Calculated properties

Task: estimate the r²SCAN result for Cu5LaP3 (space group Cmcm).
Answer: atomic volume 14.9 Å³ per atom

Task: estimate the r²SCAN result for Zr6In2N3S6 (space group R-3).
Answer: magnetic moment per atom 0.00 μB per atom